Computed values

At the PBEsol+DMFT level, monoclinic HfNi (#11) shows a largest lasting moment of a d shell in the paramagnet of 0.029 μB, a largest instantaneous moment of a d shell of 1.049 μB and a mass enhancement of the quasiparticles of 1.060. At the DFT (PBEsol) level, rhombohedral ordered SnSe0.75Te0.25 (#166) (under biaxial strain of +0.75% in the (0001) plane) shows a volume of 27.6 Å³ per atom.